First-principles data

[DFT-r2SCAN] magnesium at the coincidence-lattice interface of rhodium (111) with the (0001) face of β-phase Si3N4, solute on an Rh site, 0.2 Å from the interface, 1.56 nm²/solute, 25:3 matched surface cells, rotated 30°, Si3N4 strained by 2%/2% (remark: not checked against measurements; an idealized interface, with no sites tried inside the Si3N4): E_seg vs. substitutional solute in bulk Rh (E_seg < 0: segregation favored) = -0.88 eV